Calculated properties

- TiSmO₃Cl in C2/m, holes: r²SCAN+SOC peak thermoelectric power factor per relaxation time at room temperature 25 ×10¹⁰ W/(m K² s), peak thermoelectric power factor per relaxation time at 600 K 28 ×10¹⁰ W/(m K² s), peak thermoelectric power factor per relaxation time at 900 K 28 ×10¹⁰ W/(m K² s)